First-principles data

| Crystal | System | Functional | Remark | Result |
|---|---|---|---|---|
| missing O atom with F added, near the boundary of amorphous Al2O3 on amorphous InGaZn4O7 | 0.2 Å from interface 2 on the amorphous InGaZn4O7 side | HISS | one site in one model; includes a wider rearrangement of the stack; not checked against measurements | energy gain on capture of a free F atom (positive if bound) without change of the charge state +1 6.77 eV; fluorine binding energy (positive when bound, relative to the free atom) for EF at the bottom of the conduction band of amorphous InGaZn4O7 5.78 eV |
| oxygen-vacancy–fluorine complex near the amorphous SiO2/amorphous InGaZnO4 interface (model no. 2) | 0.5 Å from interface 1 on the amorphous InGaZnO4 side | HISS | one site in one model; includes a wider rearrangement of the stack; not checked against measurements | energy gain on capture of a free F atom (positive if bound) without change of the charge state +1 6.33 eV; fluorine binding energy (positive when bound, relative to the free atom) for EF at the bottom of the conduction band of amorphous InGaZnO4 5.87 eV |
| missing O atom with F added, near the boundary of amorphous Al2O3 on amorphous SiO2 | 0.6 Å from interface 1 on the amorphous Al2O3 side | HSE06 | one site in one model; includes a wider rearrangement of the stack; not checked against measurements | fluorine binding energy (positive when bound, relative to the free atom) for EF at the bottom of the conduction band of amorphous Al2O3 5.67 eV |
| missing O atom with F added, near the boundary of amorphous Al2O3 on amorphous InGaZnO4 | 6.4 Å from interface 1 on the amorphous InGaZnO4 side | HSE06 | one site in one model; the defect moves or rebonds away from this site; a lower structure may be missing; not checked against measurements | energy required to remove the F atom to a free atom, with the Fermi level at the VBM of amorphous InGaZnO4 1.49 eV; energy required to remove the F atom to a free atom, with the Fermi level at midgap of amorphous InGaZnO4 2.80 eV; fluorine binding energy (positive when bound, relative to the free atom) for EF at the bottom of the conduction band of amorphous InGaZnO4 4.11 eV |
| N vacancy near the Si3N4-on-Si(001) interface after F addition to the defect | 0.1 Å on the silicon side of interface no. 1 | r2SCAN | one site in one model; not checked against measurements | energy gain on capture of a free F atom (positive if bound) without change of the charge state +1 5.68 eV; energy gain on capture of a free F atom (positive if bound) without change of the charge state 0 5.91 eV; energy gained on binding a free fluorine atom when the Fermi level lies at the valence band maximum of silicon 5.81 eV; Eb vs. free F atom (EF at Si midgap, positive if bound) 5.91 eV; E_bind (isolated F atom reference, EF = E_CBM(Si), > 0 if bound) 5.71 eV |
| extra F atom at the dangling bond of a Si atom bound to three C atoms in the vicinity of the Al2O3/4H-SiC(0001) interface | interface 1 (Al2O3 on the silicon face, (0001), of 4H-SiC), 0.9 Å into the 4H-SiC | HISS | one site in one model; the site was built around H, so may be tight; a lower structure may be missing; not checked against measurements | energy gain on capture of a free F atom (positive if bound) without change of the charge state 0 6.69 eV; Eb(F) (free-atom reference, EF = EV of 4H-SiC, positive if bound) 4.72 eV; energy cost of removing the bound F as a free atom with EF at mid-gap of 4H-SiC 6.56 eV; binding energy with respect to free atomic fluorine for a Fermi level at the 4H-SiC conduction-band edge (positive means favourable) 6.06 eV |
| missing O atom with F added, near the boundary of amorphous HfO2 on amorphous InGaZn4O7 | 0.9 Å from interface 2 on the amorphous InGaZn4O7 side | HSE06 | one site in one model; a nearby site is lower; a lower state of another sort isn't counted; a lower structure may be missing; not checked against measurements | energy required to remove the F atom to a free atom, with the Fermi level at the VBM of amorphous InGaZn4O7 4.20 eV; energy required to remove the F atom to a free atom, with the Fermi level at midgap of amorphous InGaZn4O7 5.43 eV |
| extra F atom at the dangling bond of a Si atom bound to three C atoms in the vicinity of the SiO2/4H-SiC(1-100) interface | d = 0.4 Å into 4H-SiC from interface 2 | HISS | one site in one model; a nearby site is lower; a lower state of another sort isn't counted; the site was built around H, so may be tight; a lower structure may be missing; not checked against measurements | energy gain on capture of a free F atom (positive if bound) without change of the charge state 0 6.34 eV |